r²SCAN ΔSCF on r²SCAN+rVV10 geometries run on am-Al2O3 with a surface OH concentration of 7.2 per nm², surface Al atom (bonded to 5 O, and to O of the adsorbate; 1.9 Å below the adsorbate-free surface's top heavy atom) beside intact adsorbed Hf(OEt)4, coverage = 0.45/nm2 (remark: its lab check passed, but had no case like this; one small patch, and a learned potential made the glass; the surface is metastable, as it has a lower form; a bond of the surface opens) finished: core-level Al 2p3/2 binding-energy shift (relative to the substrate's own line) = 0.18 eV, initial-state part of the Al 2p3/2 shift (relative to the substrate's own line) = 0.16 eV, final-state (screening) part of the Al 2p3/2 shift (relative to the substrate's own line) = 0.02 eV
PBEsol ΔSCF on r²SCAN+rVV10 geometries run on AlN(0001) with its top Al layer fully capped by NH2 and NH3 in a 3:1 ratio, surface Al atom (bonded to 3 N, and to O of the adsorbate; 1.9 Å below the adsorbate-free surface's top heavy atom) beside reacted CO2 (turned into CH2NO2 (with NH2 from the slab, on Al)), coverage = 1.00/nm2 (remark: its lab check passed, but had no case like this; the slab has an unscreened polarization field; the slab's own field lowers the top's lines by roughly 0.55 eV against the substrate's; other products may be lower) finished: core-level Al 2p3/2 binding-energy shift (relative to the substrate's own line) = 0.18 eV